First-principles data

- monoclinic Sr6S5Se(010) in C2/m, No. 12, 12.7 Å thick: HSE06 ionization potential 4.65 eV
- tetragonal MoAl(100) in P4/nmm, No. 129, 6.4 Å thick: SOGGA work function 4.08 eV
- rhombohedral MgPSe3 in R-3, No. 148, sheet, 3-layer-thick film: HSE06+D3 mean distance to the nearest neighbour 2.293 Å, height between the outermost atoms 16.99 Å, mean spacing of the layers 6.787 Å
- rhombohedral YZnAsO in R-3m, No. 166, V_As[0], supercell size: 32 atoms: r2SCAN mean outward shift of the defect site's first shell of neighbours -0.271 Å, largest shift of a host atom 0.295 Å
- trigonal Fr4K2I3Cl3 in P-3m1, No. 164: SG4 hole mass (harmonic mean over directions) 2.776 m_e, shear modulus (Hill average) 4.95 GPa, Young's modulus (Hill average) 12.84 GPa, elastic constant C11 15.47 GPa, elastic constant C12 6.78 GPa, elastic constant C13 8.64 GPa
- trigonal RbLiHgF6(11-20) in P312, No. 149, 10.8 Å thick: HSE12s+SOC electron affinity 8.15 eV
- tetragonal Ru2Rh2NiAl5 in P4mm, No. 99: PET-OMat-S (machine-learned potential) elastic constant C44 106.6 GPa, Poisson's ratio (Hill average) 0.261, longitudinal speed of sound in a polycrystal 6.543 km/s, transverse speed of sound in a polycrystal 3.719 km/s, elastic Debye temperature 520.2 K
- monoclinic CaPtGe(001) in P21/c, No. 14, 10.5 Å thick: PBEsol work function 3.88 eV
- orthorhombic La5Ir2Sn in Fmmm, No. 69, Bi_Sn, 1 out of 4: PBEsol density of states within about 0.4 eV of the Fermi level 0.944 states/eV per atom
- La3IrSn3Ge2 in P-62m, (10-10) surface, 19.8 Å film: r2SCAN mean distance to the nearest neighbour 2.920 Å, shortest distance between two atoms 2.777 Å
- Ba2V2O7 in C2/m, (110) surface, 12.3 Å film: r2SCAN ionization potential 5.93 eV
- tetragonal HfZr2Ti2N5(110) in I4mm, No. 107, 6.6 Å thick: r2SCAN theoretical band gap 0.00 eV
- tetragonal Co3ZnGa2 in P4/mmm, No. 123, Fe_Co (next to 8 Ga), 1 out of 12: r2SCAN density of states within about 0.4 eV of the Fermi level 0.518 states/eV per atom
- orthorhombic Sr4Cu3Ga in Pmm2, No. 25, Sn_Cu (site 2 of 3), 1 out of 12: r2SCAN density of states within about 0.4 eV of the Fermi level 0.624 states/eV per atom
- Mn5Si3-type Y5Si3: HSE03 density of states within about 0.4 eV of the Fermi level 0.487 states/eV per atom
- CdSnO2 in Pm, neutral O vacancy (site 2 of 6), 24-atom cell, from the pure elements: MACE-MPA-0 (machine-learned potential) (remark: doubtful: it includes the strain energy of another functional's geometry) defect formation energy 2.98 eV
- monoclinic BaAg2TiF8 in P2/m, No. 10: HSE06 theoretical widest gap near the Fermi level 4.115 eV, theoretical gap between filled and empty levels 4.115 eV
- monoclinic Ga2AlP3 in Cm, No. 8, V_Ga[0] (site 4 of 4), supercell size: 36 atoms: PBEsol+SOC (remark: doubtful: the moment doesn't fit the electron count, so bands are partly filled on this k-mesh) net spin moment of the cell 1.332 μB, largest spin moment on one atom 0.198 μB, largest orbital moment on one atom, in size 0.001 μB
- rhombohedral Ba2PtAl(11-20) in R3m, No. 160, 4.4 Å thick: PBEsol (remark: doubtful) density of states within about 0.2 eV of the Fermi level 0.612 states/eV per atom
- orthorhombic CaMg2S3 in Immm, No. 71, V_Ca[0], supercell size: 30 atoms, reference: pure elements: PET-OMat-S (machine-learned potential) defect formation energy 6.62 eV
- orthorhombic Ca3Mg2In3(010) in Immm, No. 71, 9.8 Å thick: LDA (remark: doubtful: it includes the strain energy of another functional's geometry) surface energy 0.83 J/m²
- monoclinic Al4GaP3As2(010) in Cm, No. 8, 5.9 Å thick: PBEsol ionization potential 5.45 eV
- monoclinic Sc2Pd5Au5 in C2/m, No. 12, V_Au[0] (next to 2 Au, 8 Pd and 2 Sc), supercell size: 36 atoms: r2SCAN density of states within about 0.4 eV of the Fermi level 0.314 states/eV per atom
- WGe2 in I4/mmm, Re substituting for W, 1 in 9: revTPSS (remark: doubtful: it includes the strain energy of another functional's geometry) substitution energy 0.19 eV